[HSE06] ZnInGaO4 (R3m), Al on Zn's site: nearest-neighbor Al-O distance (charge state +1) = 1.81 Å, aluminum displacement from the lattice site in the +1 charge state = 0.05 Å